| Compound | Symmetry | Case | Functional | Result |
|---|---|---|---|---|
| orthorhombic strontium bismuth sulfide (Sr2BiS4) | #55 | - | HSE06 | calculated energy band gap 0.00 eV |
| YRu2Al2B | P4/mmm | 99Ru Mössbauer spectrum | r2SCAN | ruthenium isomer shift referenced to metallic ruthenium -0.26 mm/s; electric quadrupole interaction parameter eQV_zz for ruthenium 0.44 mm/s; EFG tensor eigenvalue Vzz for Ru 5.63 ×10²¹ V/m²; EFG asymmetry (Ru) 0.97 |
| rhombohedral Ca-Mg-Ag-Ga compound CaMgAg4Ga2 | #166 | - | r2SCAN | number of 4d electrons per silver atom in filled states 9.8; Ag 4d-band center vs. EF (occupied states) -5.38 eV; number of 4s electrons per gallium atom in filled states 1.5; Ga 4s-band center vs. EF (occupied states) -6.34 eV; number of 4p electrons per gallium atom in filled states 3.0; Ga 4p-band center vs. EF (occupied states) -2.66 eV |
| cubic potassium sodium copper fluoride (KNa4Cu3F12) | #204 | - | r2SCAN | magnetization 0.090 T; degree of spin polarisation at the Fermi energy 100 % |